Relaxed structures from a DFT study of In on Ga's site at the Ga core of the perfect 60° dislocation in GaP (F-43m)

They can include metastable forms and reference structures, such as a clean host or a free molecule. Learned potentials proposed many of the starting structures, and made any amorphous part.

The defect in the dipole's cell (Ga287InP288, charge +2), relaxed in r2SCAN:
576
Lattice="18.2202 -18.9769 -0.8794 21.7806 18.9769 0.4988 0 0 15.4207" pbc="T T T"
P 23.837 -0.41 -0.232
P 22.092 -3.566 -0.012
Ga 17.613 -2.762 -0.024
Ga 24.304 -2.758 -0.011
P 20.061 -6.723 0.14
Ga 22.28 -5.936 0.121
P 15.457 -3.601 0.059
P 29.259 -3.332 0.074
P 19.852 -16.209 0.193
Ga 15.503 -15.42 0.245
Ga 22.139 -15.41 0.192
P 22.298 -13.038 0.219
Ga 17.865 -12.251 0.245
Ga 24.572 -12.277 0.237
P 17.904 -9.888 0.244
P 24.623 -9.88 0.214
Ga 20.121 -9.091 0.202
P 26.885 -6.646 0.192
Ga 15.636 -5.95 0.196
Ga 29.155 -5.778 0.239
P 10.665 -0.664 0.239
P 15.65 -13.061 0.303
Ga 26.879 -9.072 0.255
Ga 13.529 -9.121 0.355
P 13.47 -6.793 0.353
Ga 11.186 -2.929 0.369
P 11.332 -9.895 0.483
Ga 31.664 -2.646 0.451
Ga 9.109 -6.132 0.587
P 38.895 -0.419 0.637
P 6.886 -6.784 0.695
P 9.097 -3.843 0.712
P 32.252 -0.317 0.703
Ga 34.562 0.421 0.666
Ga 4.986 -2.745 0.847
P 35.062 2.756 0.805
Ga 33.126 6.771 0.924
P 5.518 -0.426 1.037
Ga 7.856 0.309 1.048
Ga 1.172 0.423 1.011
Ga 30.916 3.822 0.965
P 30.901 6.115 1.025
P 8.486 2.634 1.11
P 28.755 3.037 1.118
Ga 28.67 9.879 1.124
Ga 10.909 3.327 1.236
P 10.88 5.777 1.215
Ga 26.499 6.809 1.2
P 13.137 9.081 1.236
P 26.463 9.133 1.219
P 24.335 5.956 1.312
Ga 13.127 6.659 1.286
P 19.877 9.079 1.334
Ga 15.392 9.874 1.307
Ga 22.091 9.886 1.309
P 22.151 12.248 1.338
P 15.459 12.266 1.313
Ga 24.366 13.067 1.299
P 15.622 2.731 1.415
Ga 17.839 3.545 1.443
Ga 24.459 3.608 1.371
P 17.695 5.915 1.363
Ga 19.913 6.712 1.36
Ga 17.729 13.033 1.354
P 17.929 15.403 1.415
P 24.541 15.424 1.38
Ga 20.211 16.214 1.422
P 13.86 -0.502 1.499
P 22.311 2.753 1.456
Ga 16.015 0.377 1.594
P 20.52 -0.42 1.678
P 27.112 -0.227 1.686
Ga 22.692 0.406 1.662
P 18.744 -3.57 1.927
Ga 20.936 -2.768 1.895
P 25.454 -3.547 1.971
Ga 14.343 -2.799 1.967
Ga 29.062 0.907 1.964
Ga 18.783 -15.408 2.127
Ga 21.19 -12.25 2.147
P 21.236 -9.88 2.133
Ga 23.476 -9.102 2.132
P 16.742 -6.74 2.126
P 23.432 -6.725 2.067
Ga 18.934 -5.932 2.06
Ga 25.665 -5.918 2.093
In 27.86 -2.67 2.068
P 16.539 -16.234 2.162
P 18.95 -13.044 2.166
Ga 14.598 -12.244 2.243
P 27.999 -9.915 2.201
Ga 16.809 -9.095 2.176
P 30.274 -6.619 2.216
P 14.614 -9.903 2.27
Ga 12.375 -6.035 2.295
P 12.252 -3.716 2.278
Ga 10.23 -9.161 2.432
Ga 32.565 -5.889 2.355
P 32.727 -3.5 2.408
P 10.203 -6.855 2.49
Ga 35.071 -2.756 2.467
Ga 5.846 -5.968 2.645
P 35.576 -0.418 2.584
Ga 37.861 0.401 2.573
Ga 8.144 -2.966 2.675
Ga 31.355 0.68 2.671
P 5.936 -3.63 2.752
Ga 34.1 3.638 2.751
P 34.175 5.968 2.832
P 2.207 -0.396 2.934
P 31.898 2.956 2.861
P 8.755 -0.701 3.001
Ga 4.495 0.418 2.962
P 5.009 2.754 2.998
Ga 7.36 3.48 3.031
Ga 29.806 6.837 2.975
P 29.775 9.145 3.031
Ga 27.648 3.77 3.071
P 7.465 5.875 3.052
P 27.608 6.079 3.113
Ga 9.75 6.63 3.122
Ga 12.012 9.923 3.144
P 12.172 2.62 3.202
P 14.305 5.888 3.236
Ga 23.228 6.741 3.244
P 16.523 9.078 3.243
P 23.186 9.095 3.23
Ga 25.38 9.912 3.162
P 25.417 12.253 3.211
Ga 12.63 0.262 3.321
P 25.561 2.828 3.313
Ga 14.41 3.501 3.303
P 21.038 5.922 3.292
Ga 16.544 6.697 3.278
Ga 18.762 9.867 3.261
P 18.83 12.239 3.279
Ga 21.069 13.043 3.275
P 21.269 15.407 3.341
Ga 23.513 16.241 3.321
P 19 2.749 3.395
Ga 21.189 3.561 3.371
P 17.188 -0.422 3.567
P 23.838 -0.412 3.634
Ga 19.367 0.396 3.57
Ga 25.959 0.507 3.598
Ga 17.612 -2.762 3.833
P 15.457 -3.602 3.915
P 22.09 -3.566 3.863
Ga 24.301 -2.76 3.872
P 19.852 -16.209 4.048
Ga 22.139 -15.41 4.047
P 20.061 -6.723 3.997
P 26.884 -6.647 4.046
Ga 22.281 -5.936 3.98
Ga 15.503 -15.42 4.101
P 22.298 -13.038 4.075
Ga 17.865 -12.251 4.1
Ga 24.572 -12.277 4.093
P 17.904 -9.888 4.1
P 24.622 -9.881 4.07
Ga 20.121 -9.091 4.058
Ga 26.879 -9.073 4.11
Ga 15.635 -5.951 4.052
Ga 29.158 -5.791 4.138
P 10.665 -0.663 4.095
P 15.65 -13.061 4.159
Ga 13.527 -9.124 4.211
P 13.469 -6.795 4.209
P 29.26 -3.343 4.154
Ga 11.187 -2.929 4.224
P 11.329 -9.899 4.338
Ga 9.109 -6.132 4.442
Ga 31.668 -2.646 4.355
P 6.886 -6.784 4.55
P 38.895 -0.419 4.493
Ga 34.561 0.422 4.522
P 9.097 -3.843 4.567
P 32.251 -0.314 4.562
Ga 4.986 -2.745 4.702
P 35.061 2.756 4.661
Ga 30.907 3.807 4.818
Ga 33.121 6.765 4.779
P 5.517 -0.426 4.892
Ga 7.856 0.309 4.903
Ga 1.172 0.423 4.867
P 30.896 6.103 4.879
P 8.486 2.634 4.965
P 28.747 3.002 4.973
Ga 28.67 9.879 4.98
Ga 10.909 3.326 5.091
P 10.88 5.777 5.07
Ga 13.127 6.659 5.141
Ga 26.498 6.81 5.058
P 13.136 9.081 5.092
P 26.463 9.134 5.075
Ga 24.457 3.614 5.233
P 17.695 5.915 5.218
P 24.334 5.96 5.171
Ga 19.912 6.713 5.215
P 19.876 9.079 5.189
Ga 15.391 9.874 5.162
Ga 22.091 9.887 5.165
P 22.151 12.249 5.194
P 15.459 12.266 5.168
Ga 17.729 13.034 5.21
Ga 24.365 13.067 5.154
P 24.541 15.424 5.235
P 15.622 2.731 5.27
P 22.311 2.753 5.314
Ga 17.838 3.545 5.299
P 17.928 15.403 5.271
Ga 20.21 16.214 5.277
P 13.86 -0.502 5.355
Ga 16.015 0.377 5.45
P 20.518 -0.419 5.536
Ga 22.69 0.406 5.522
P 27.162 -0.346 5.552
P 18.74 -3.571 5.786
P 25.575 -3.513 5.829
Ga 14.343 -2.8 5.823
Ga 20.929 -2.768 5.759
Ga 29.071 0.865 5.815
P 23.447 -6.707 5.922
Ga 18.934 -5.933 5.916
Ga 25.687 -5.898 5.949
Ga 27.84 -2.664 5.925
P 16.54 -16.232 6.017
Ga 18.785 -15.406 5.982
P 18.952 -13.041 6.022
Ga 21.193 -12.245 6.002
P 21.243 -9.873 5.988
Ga 16.809 -9.095 6.031
Ga 23.485 -9.09 5.986
P 16.741 -6.74 5.981
Ga 14.598 -12.244 6.099
P 14.614 -9.903 6.126
P 27.999 -9.918 6.057
P 30.282 -6.64 6.088
P 12.251 -3.716 6.133
Ga 12.374 -6.036 6.15
Ga 32.569 -5.895 6.215
Ga 10.229 -9.163 6.287
P 10.203 -6.857 6.345
P 32.745 -3.507 6.281
Ga 35.081 -2.757 6.33
P 35.577 -0.418 6.44
Ga 37.861 0.402 6.428
Ga 5.846 -5.968 6.5
Ga 8.144 -2.966 6.53
Ga 31.362 0.687 6.531
P 5.936 -3.631 6.607
Ga 34.099 3.64 6.606
P 31.897 2.96 6.718
P 34.175 5.968 6.687
P 2.207 -0.396 6.789
Ga 4.495 0.417 6.817
Ga 29.805 6.833 6.829
P 8.755 -0.701 6.856
P 5.009 2.753 6.853
Ga 7.359 3.479 6.887
Ga 27.652 3.76 6.923
P 7.465 5.874 6.907
P 29.774 9.142 6.886
P 27.608 6.071 6.966
Ga 9.749 6.628 6.978
Ga 12.015 9.909 7.007
Ga 25.38 9.912 7.017
P 12.171 2.62 7.057
P 14.304 5.888 7.091
P 21.037 5.922 7.148
Ga 16.543 6.697 7.133
Ga 23.227 6.743 7.101
P 16.523 9.078 7.098
P 23.186 9.096 7.086
Ga 18.762 9.867 7.116
P 18.831 12.239 7.135
P 25.417 12.254 7.066
Ga 21.069 13.044 7.13
Ga 12.629 0.262 7.176
P 25.571 2.802 7.157
Ga 14.41 3.501 7.157
Ga 21.188 3.561 7.226
P 21.269 15.408 7.196
Ga 23.513 16.241 7.176
P 18.999 2.75 7.25
P 17.187 -0.422 7.423
Ga 19.366 0.397 7.426
Ga 25.984 0.475 7.437
P 23.849 -0.415 7.484
P 22.115 -3.563 7.708
Ga 17.611 -2.762 7.69
Ga 24.337 -2.759 7.714
Ga 22.285 -5.933 7.834
P 15.456 -3.602 7.772
P 19.852 -16.208 7.904
Ga 22.139 -15.409 7.902
P 22.298 -13.037 7.93
Ga 24.572 -12.276 7.947
P 24.623 -9.88 7.925
Ga 20.123 -9.089 7.913
P 20.065 -6.72 7.852
P 26.882 -6.651 7.902
Ga 15.635 -5.951 7.907
P 29.172 -3.301 7.909
P 10.664 -0.664 7.949
Ga 15.502 -15.42 7.956
P 15.651 -13.06 8.014
Ga 17.866 -12.25 7.955
P 17.906 -9.887 7.955
Ga 26.878 -9.075 7.965
Ga 29.138 -5.767 7.973
Ga 13.527 -9.124 8.066
P 13.469 -6.795 8.064
Ga 11.186 -2.93 8.078
P 11.329 -9.899 8.193
Ga 31.632 -2.638 8.188
Ga 9.109 -6.133 8.297
P 38.896 -0.418 8.348
P 6.886 -6.785 8.405
P 9.096 -3.844 8.422
P 32.25 -0.314 8.418
Ga 34.561 0.422 8.378
P 35.061 2.756 8.516
Ga 4.986 -2.745 8.556
Ga 33.121 6.765 8.634
P 5.518 -0.426 8.747
Ga 1.173 0.424 8.722
Ga 30.906 3.809 8.675
P 30.895 6.104 8.735
Ga 7.856 0.309 8.758
P 8.486 2.634 8.82
P 28.748 3.003 8.831
Ga 28.67 9.877 8.834
Ga 10.908 3.326 8.946
P 10.88 5.776 8.926
Ga 26.499 6.805 8.91
P 26.463 9.131 8.929
P 24.337 5.949 9.021
Ga 13.128 6.654 8.998
P 13.139 9.075 8.952
P 19.877 9.079 9.044
Ga 15.393 9.87 9.019
Ga 22.091 9.888 9.019
P 22.152 12.249 9.048
P 15.462 12.262 9.027
Ga 24.366 13.068 9.008
P 15.621 2.73 9.124
Ga 24.466 3.598 9.079
P 17.695 5.914 9.073
Ga 19.912 6.712 9.07
Ga 17.731 13.032 9.066
P 17.935 15.401 9.131
P 24.542 15.424 9.089
Ga 20.215 16.214 9.134
P 13.859 -0.502 9.209
P 22.314 2.751 9.166
Ga 17.837 3.545 9.153
Ga 16.013 0.377 9.304
P 20.523 -0.42 9.388
P 27.16 -0.343 9.412
Ga 22.697 0.404 9.373
P 18.75 -3.569 9.638
Ga 20.944 -2.768 9.606
P 25.572 -3.513 9.687
Ga 14.34 -2.8 9.678
Ga 27.83 -2.66 9.749
Ga 29.072 0.866 9.673
Ga 18.785 -15.405 9.837
P 21.243 -9.872 9.843
Ga 23.485 -9.089 9.842
P 16.743 -6.739 9.836
P 23.448 -6.706 9.778
Ga 18.936 -5.931 9.77
Ga 25.687 -5.898 9.805
P 16.54 -16.232 9.872
P 18.952 -13.041 9.877
Ga 21.193 -12.244 9.857
P 27.999 -9.917 9.912
Ga 16.81 -9.094 9.886
P 30.273 -6.623 9.927
Ga 14.599 -12.243 9.953
P 14.615 -9.902 9.981
Ga 12.374 -6.036 10.005
P 12.249 -3.717 9.989
Ga 10.228 -9.162 10.142
Ga 32.563 -5.89 10.066
P 32.725 -3.502 10.119
P 10.202 -6.856 10.2
Ga 35.072 -2.755 10.178
P 35.576 -0.418 10.295
Ga 37.861 0.402 10.283
Ga 5.846 -5.968 10.354
Ga 8.144 -2.966 10.385
Ga 31.362 0.688 10.387
P 5.936 -3.631 10.462
Ga 34.1 3.641 10.462
P 34.175 5.969 10.542
P 2.208 -0.396 10.644
P 31.898 2.961 10.574
P 8.754 -0.701 10.711
Ga 4.495 0.418 10.672
P 5.009 2.754 10.708
Ga 7.36 3.48 10.742
Ga 29.805 6.834 10.684
P 29.774 9.143 10.741
Ga 27.651 3.761 10.779
P 7.465 5.875 10.762
P 27.608 6.072 10.821
Ga 9.75 6.628 10.833
P 12.171 2.62 10.913
P 14.306 5.884 10.947
Ga 23.228 6.741 10.95
P 23.186 9.095 10.938
Ga 12.012 9.919 10.855
Ga 25.38 9.912 10.87
P 25.417 12.253 10.921
Ga 12.629 0.262 11.032
P 25.571 2.804 11.012
Ga 14.411 3.499 11.013
P 21.038 5.922 11.001
Ga 16.544 6.694 10.989
P 16.525 9.075 10.954
Ga 18.763 9.866 10.972
P 18.834 12.236 10.99
Ga 21.072 13.043 10.985
Ga 23.517 16.241 11.031
P 18.999 2.749 11.103
Ga 21.188 3.56 11.078
P 21.275 15.406 11.051
P 17.187 -0.422 11.276
P 23.848 -0.414 11.34
Ga 19.366 0.396 11.277
Ga 25.982 0.478 11.294
Ga 17.611 -2.762 11.54
P 15.456 -3.602 11.624
P 22.115 -3.563 11.564
Ga 24.337 -2.758 11.57
P 20.066 -6.72 11.707
Ga 22.286 -5.933 11.689
P 29.171 -3.299 11.73
P 19.853 -16.208 11.758
Ga 15.503 -15.419 11.811
Ga 22.139 -15.409 11.757
P 22.299 -13.037 11.785
Ga 24.572 -12.276 11.803
Ga 17.866 -12.25 11.81
P 17.906 -9.886 11.81
P 24.623 -9.879 11.78
Ga 20.123 -9.088 11.768
Ga 26.878 -9.075 11.821
P 26.881 -6.65 11.757
Ga 15.635 -5.951 11.761
Ga 29.137 -5.765 11.821
P 10.664 -0.664 11.804
P 15.652 -13.06 11.869
Ga 13.527 -9.123 11.921
P 13.469 -6.795 11.919
Ga 11.186 -2.93 11.934
P 11.33 -9.898 12.048
Ga 31.633 -2.638 12.037
Ga 9.109 -6.132 12.152
P 38.896 -0.418 12.202
Ga 34.562 0.422 12.233
P 6.886 -6.784 12.26
P 9.096 -3.843 12.278
P 32.25 -0.314 12.273
Ga 4.986 -2.746 12.412
P 35.062 2.756 12.371
Ga 30.907 3.811 12.531
Ga 33.121 6.766 12.489
P 5.518 -0.426 12.602
Ga 7.856 0.309 12.614
Ga 1.173 0.424 12.576
P 30.896 6.106 12.59
P 8.486 2.634 12.675
P 28.748 3.006 12.686
Ga 28.67 9.879 12.689
Ga 10.908 3.326 12.802
P 10.88 5.776 12.781
Ga 26.498 6.81 12.764
P 13.139 9.075 12.798
P 26.463 9.134 12.783
Ga 24.459 3.61 12.927
P 17.696 5.914 12.929
P 24.334 5.957 12.873
Ga 13.128 6.655 12.85
Ga 19.913 6.712 12.925
P 19.878 9.078 12.9
Ga 15.393 9.871 12.871
Ga 22.092 9.886 12.874
P 22.152 12.248 12.904
P 15.462 12.263 12.875
Ga 17.731 13.032 12.918
Ga 24.366 13.067 12.864
P 24.542 15.423 12.946
P 15.622 2.73 12.98
P 22.311 2.752 13.019
Ga 17.839 3.544 13.008
P 17.937 15.401 12.975
Ga 20.216 16.214 12.985
P 13.86 -0.502 13.065
P 20.517 -0.42 13.24
Ga 16.015 0.377 13.159
Ga 22.689 0.405 13.225
P 27.157 -0.337 13.269
P 18.741 -3.571 13.489
P 25.573 -3.511 13.544
Ga 14.343 -2.799 13.532
Ga 20.931 -2.769 13.454
Ga 29.07 0.87 13.528
P 23.448 -6.706 13.633
Ga 18.934 -5.932 13.624
Ga 27.837 -2.658 13.575
P 16.54 -16.232 13.727
Ga 18.785 -15.406 13.692
P 18.952 -13.041 13.732
Ga 21.193 -12.245 13.712
P 21.243 -9.872 13.699
Ga 16.809 -9.094 13.741
Ga 23.485 -9.089 13.697
P 16.741 -6.74 13.691
Ga 25.687 -5.897 13.661
Ga 14.599 -12.243 13.808
P 14.614 -9.902 13.835
P 27.999 -9.917 13.766
P 30.281 -6.637 13.768
P 12.251 -3.716 13.844
Ga 12.375 -6.035 13.86
Ga 32.568 -5.894 13.916
Ga 10.23 -9.161 13.997
P 32.749 -3.506 13.957
Ga 35.084 -2.757 14.025
P 10.203 -6.855 14.055
P 35.578 -0.418 14.149
Ga 37.862 0.402 14.138
Ga 5.846 -5.968 14.21
Ga 8.144 -2.966 14.241
Ga 31.361 0.689 14.242
P 5.936 -3.631 14.318
Ga 34.101 3.641 14.316
P 31.899 2.962 14.429
P 34.176 5.969 14.397
P 2.208 -0.396 14.499
Ga 4.495 0.417 14.527
Ga 29.806 6.837 14.54
P 8.755 -0.701 14.566
P 5.009 2.753 14.563
Ga 7.36 3.479 14.597
Ga 27.651 3.77 14.63
P 7.465 5.874 14.617
P 29.775 9.145 14.596
P 27.608 6.079 14.675
Ga 9.749 6.628 14.688
Ga 12.015 9.912 14.704
Ga 25.38 9.912 14.727
P 12.172 2.62 14.768
P 14.305 5.888 14.802
Ga 16.544 6.696 14.843
Ga 23.228 6.74 14.807
P 16.523 9.078 14.809
P 23.186 9.094 14.795
Ga 18.762 9.867 14.827
P 18.831 12.238 14.845
P 25.417 12.253 14.777
Ga 21.07 13.043 14.84
Ga 12.63 0.262 14.887
P 25.562 2.829 14.86
Ga 14.411 3.501 14.869
Ga 21.189 3.561 14.934
P 21.038 5.922 14.857
P 21.27 15.407 14.906
Ga 23.514 16.241 14.886
P 19 2.749 14.959
P 17.188 -0.422 15.132
Ga 19.367 0.396 15.133
Ga 25.958 0.513 15.13
